Computed values

When Mg4HgPbSe4Te2 (space group No. 8) is calculated with LDA (remark: doubtful: it includes the strain energy of another functional's geometry), the mixing energy relative to Mg2PbSe2Te and Mg2HgSe2Te in the Cmc21 structure is 15.39 meV/atom.